First-principles data

PH⁻ + NH2 channel of dissociative attachment to PH(NH2) in the gas phase
functional: r2SCAN-D4//ωB97X-D3(BJ)
remark: not checked against measurements; a structure keeps a stray imaginary mode
thermochemical threshold at 0 K: 2.20 eV

polar o-ZrO2 co-doped on the cation sublattice with Si (6.25%) and Ce (6.25%), no applied stress, one SQS realization with cell contents Zr28Si2Ce2O64
functional: r2SCAN+rVV10
remark: not checked against measurements
a lattice parameter: 5.289 angstrom
b-axis lattice parameter: 5.071 angstrom
lattice constant c: 5.083 angstrom

the gas-phase dissociation GeCl(OH)2⁻ → Ge(OH)2⁻ + Cl
functional: ωB97M-V//ωB97X-D3(BJ)
remark: not checked against measurements
reaction energy for dissociation at 0 K: 4.88 eV

HfIrGe (No. 62), r2SCAN cell and atomic positions, with c > a > b
functional: HSE06
ballistic-limit conductance per cross-sectional area, current crossing the (001) plane: 0.423 ×10¹⁵ S/m²
ballistic-limit conductance per cross-sectional area, current crossing the (100) plane: 0.340 ×10¹⁵ S/m²
ballistic-limit conductance per cross-sectional area, current crossing the (010) plane: 0.376 ×10¹⁵ S/m²
ballistic-limit conductance per cross-sectional area, current crossing the (110) plane: 0.358 ×10¹⁵ S/m²
ballistic-limit conductance per cross-sectional area, current crossing the (101) plane: 0.394 ×10¹⁵ S/m²
ballistic-limit conductance per cross-sectional area, current crossing the (011) plane: 0.402 ×10¹⁵ S/m²

gas-phase reaction Al(N(CH3)2)2(hfac) → AlH(N(CH3)2)(hfac) + CH3NCH2, hfac: hexafluoroacetylacetonate
functional: ωB97M(2)//PBE0-D3(BJ)
remark: the same calculation in ωB97M-V missed its lab check on main-group barriers
ΔH‡ at 298 K for one step: 221.8 kJ mol⁻¹

a shorted capacitor of tetragonal (P4mm) BaTiO3 (001) between RuO2-ended SrRuO3(001) electrodes, 13 cation planes thick, ending in BaO, cubic perovskite SrRuO3 strained to fit the film, abrupt single-domain model
functional: LDA on r2SCAN+rVV10 geometries
remark: not checked against measurements; sensitive to spin; a band edge may be pinned at the Fermi level
E_⊥ in the film (normal to the film plane, negative if opposing P): -2.1 MV/cm

amorphous Si3N4 with surface densities of 4.3 NH2 and 4.3 NH per nm², reaction C11H19O2* + H2 → Hthd + H* at a full inhibitor layer of 2,2,6,6-tetramethyl-3,5-heptanedione (enol) (bound by Hthd + NH2* → C11H19O2* + NH3; 1.7 per nm²), 10 Pa gas pressure, 1.16 nm² cell
functional: transition-state theory on ωB97M-V//r2SCAN+rVV10
remark: r2SCAN+rVV10 missed its lab check on layers' densities and losses; crowded by its periodic images; its edge-sharing tetrahedra may be unusually reactive; one patch of a glass that a learned potential made; the slab has a lower form
log10 of the reverse rate constant in s⁻¹ at 250 °C: -2.7
base-10 logarithm of the reactive sticking coefficient, 250 °C: -24.0

elementary step SiFI* + * → SiF* + I* on tetragonal MoSi2(112) with Si termination
functional: r2SCAN+rVV10//rev-vdW-DF2
remark: not checked against measurements; the surface itself rearranges
surface reaction energy ΔE, each adsorbate in its own cell: -0.27 eV

bare germanium (001) wafer surface, 2×1 reconstructed, reaction AsH3(g) → AsH2* + H* (dissociative adsorption; AsH2 goes to the Ge atom and H to the Sn atom) at neighbouring atoms of two dimers in one row (bare Ge and bare Sn), 2.56 nm² simulation cell
functional: transition-state theory on HSE06-D3(BJ)//r2SCAN+rVV10
remark: r2SCAN+rVV10 missed its lab check on barriers
log10 of the reaction rate per free site in s⁻¹ from the gas at 1 Torr and 300 °C: 4.3
log10 of the reaction rate per free site in s⁻¹ from the gas at 1 Torr and 400 °C: 4.0
log10 of the reaction rate per free site in s⁻¹ from the gas at 1 Torr and 500 °C: 3.8

InGaZnO4 (R3m) with Se on 6.25% of the O sites (3.1×10²¹ cm⁻³), crystal with Ga and Zn in separate layers, periodic array of neutral dopants, site beside 1 Ga and 3 Zn, at the undoped r2SCAN lattice, site symmetry 3m, no spin-orbit coupling
functional: HSE06 on r2SCAN geometries
remark: not checked against measurements; another form is close in energy, and other methods may prefer it
number of free charge carriers in the host bands per impurity atom: 0.00
theoretical doped-supercell band gap (filled to empty bands, sampled k-points): 2.120 eV

Ta diffusion within the Σ5 symmetric tilt grain boundary with (310) boundary plane and [001] tilt axis in fcc Cu
functional: PBEsol
remark: the same calculation in r2SCAN missed its lab check
solute segregation energy from the preferred site in bulk copper (negative for binding): -1.10 eV

single gas-phase pair of neutral Mg and Ba atoms, lowest-lying state found, measured from the free-atom dissociation limit
functional: scalar-relativistic ωB97M-V
remark: not checked against measurements
E_int at R = 0.5 Å: 1244.0 eV
E_int at R = 0.6 Å: 740.1 eV
E_int at R = 0.7 Å: 453.9 eV
E_int at R = 0.8 Å: 283.2 eV
E_int at R = 0.9 Å: 184.4 eV
E_int at R = 1 Å: 126.3 eV

amorphous InGaZnO4 with a low mass density of 5.24 g cm⁻³, O atom (bonded to 1 In, 1 Ga and 2 Zn; 2.82 Å from the defect) at an O vacancy (charge 0; the missing O was bonded to 1 In, 1 Ga and 1 Zn; nearest metals Ga at 1.5 Å, In at 1.9 Å, Zn at 3.0 Å, Zn at 3.4 Å and Zn at 3.7 Å)
functional: HSE06 on r2SCAN geometries
remark: such values missed their lab check; a learned potential made the glass
C_Q(¹⁷O): 1.01 MHz

gaseous GaCl2(dmae), dmae: 2-dimethylaminoethoxo
functional: PBE0-D3(BJ)
electric dipole moment: 6.81 D
HOMO energy level: -7.64 eV
theoretical ΔE_HOMO-LUMO: 7.10 eV
ZPVE: 390.9 kJ mol⁻¹
standard-state entropy at 298 K: 445 J/(mol K)
harmonic vibrational frequency of the most intense IR band: 1144 1/cm

m-zirconia, Ge_{Zr}, charge 0, atom: O with 3 Zr at 2.06 to 2.12 Å, 2.9 Å from the defect
functional: r2SCAN ΔSCF
remark: such values missed their lab check
oxygen 1s core-electron binding energy minus its value at the same site in the defect-free lattice: -0.63 eV
ΔE_B(O 1s) relative to the perfect-crystal O site average: -0.41 eV
O 1s BE shift due to initial-state effects, relative to the same lattice site in the pristine bulk: -0.66 eV
final-state relaxation contribution to the O 1s BE shift from the perfect-lattice value at the same site: 0.03 eV

gas-phase dissociation TaMe5⁺ (rearranged) → TaMe4 + CH3⁺
functional: ωB97M-V//ωB97X-D3(BJ)
remark: not checked against measurements; a structure keeps a stray imaginary mode
reaction energy for dissociation at 0 K: 4.45 eV

single gas-phase pair of neutral Ba and La atoms, in the lowest electronic state located
functional: scalar-relativistic r2SCAN
splitting between the two lowest-energy electron configurations found (R = 0.35 Å): 0.80 eV
splitting between the two lowest-energy electron configurations found (R = 0.4 Å): 0.31 eV
splitting between the two lowest-energy electron configurations found (R = 0.45 Å): 0.98 eV
splitting between the two lowest-energy electron configurations found (R = 0.7 Å): 0.15 eV
splitting between the two lowest-energy electron configurations found (R = 0.8 Å): 0.76 eV
splitting between the two lowest-energy electron configurations found (R = 1.2 Å): 0.57 eV

surface step Al(Me-amd)(CH3)* → Al(CH3)* + Me-amd* on the Al/Sc-terminated Al3Sc(111) surface, Me-amd: N,N'-dimethylacetamidinate
functional: harmonic transition-state theory on RPBE//rev-vdW-DF2
remark: DFT didn't follow the whole path
base-10 logarithm of the forward reaction rate constant in s⁻¹ at 200 °C: 6.7
base-10 logarithm of the forward reaction rate constant in s⁻¹ at 300 °C: 7.6
base-10 logarithm of the forward reaction rate constant in s⁻¹ at 400 °C: 8.2
base-10 logarithm of the per-site reverse rate constant in s⁻¹ at 300 °C and unit coverages: 12.0

disilicon dinitride oxide (No. 36), P_{Si}-H_{i}, charge +1, spin 1/2, about C1 symmetry, nucleus: Si with 1 O at 1.62 Å and 3 N at 1.72 to 1.74 Å, 2.82 Å from the atom with the most spin
functional: DD-PBE0 on HSE06 geometries
remark: this charge is never the stable one
spin-up minus spin-down electron count in the atom's Voronoi cell: -0.001 electrons

gaseous TiCl3⁺, singlet, cation of: titanium trichloride
functional: ωB97X-D3(BJ)
center-to-ligand Ti-Cl separation: 2.095 angstrom
minimum bond angle θ(Cl–Ti–Cl): 112 degrees
max. bond angle Cl-Ti-Cl: 113 degrees

gaseous Ni(CO)3(NMe3), name: tricarbonyl(trimethylamine)nickel
functional: PBE0-D3(BJ)//ωB97X-D3(BJ)
remark: not checked against measurements; the double hybrid and the other functionals disagree
vertical ionization potential: 7.29 eV
ionization energy (adiabatic): 6.82 eV

gallium arsenide, Ti_{Ga}, defects of charge +1 at 1 × 10²⁰ cm⁻³, no scattering by free electrons or holes
functional: PBEsol (partly with r2SCAN force constants) + T-matrix and Boltzmann transport
remark: the same calculation in r2SCAN missed its lab check on dopants that give free carriers; from a small supercell, whose images affect the defect strongly
average phonon-defect relaxation rate 1/τ at 0.5 THz, mass mismatch only: 0.0013 ns⁻¹
average phonon-defect relaxation rate 1/τ at 1 THz, mass mismatch only: 0.026 ns⁻¹
average phonon-defect relaxation rate 1/τ at 1.5 THz, mass mismatch only: 0.23 ns⁻¹
average phonon-defect relaxation rate 1/τ at 2 THz, mass mismatch only: 1.7 ns⁻¹
average phonon-defect relaxation rate 1/τ at 3 THz, mass mismatch only: 6.5 ns⁻¹
average phonon-defect relaxation rate 1/τ at 4 THz, mass mismatch only: 0.92 ns⁻¹

La2CuGe6 (No. 38), r2SCAN cell and atomic positions, with c > a > b
functional: LAK
mean Fermi velocity v_F: 7.09 ×10⁵ m/s

the reaction Mo(PF3)2* → Mo(PF3)* + PF3* on Si-terminated Mo3Si(110)
functional: rev-vdW-DF2
molybdenum-phosphorus distance in the activated complex (bond being broken): 3.21 angstrom
imaginary frequency of the transition state (magnitude, rigid slab): 116 1/cm
q_ads(TS), net Bader charge: 0.00 e
zero-point energy correction to the forward activation energy: -0.04 eV